## thermal ALD of Rh on Rh(211) using Rh(C₂H₄)₂(acac) and HCOOH, doses: 10 Pa for 2 s then 100 Pa for 10 s, with 5 s purges, acac: acetylacetonate
a mean-field microkinetic model on rev-vdW-DF2 (worse than guessing on published processes) results
remark: this model missed its lab check; every site acts as a step edge in the model; the model has no sink for the precursor's carbon, so any that stays limits growth; self-limited growth, with solid C favoured
net per-cycle Rh growth at 200 °C: 0.95 atoms/nm²
net per-cycle Rh growth at 300 °C: 2.6 atoms/nm²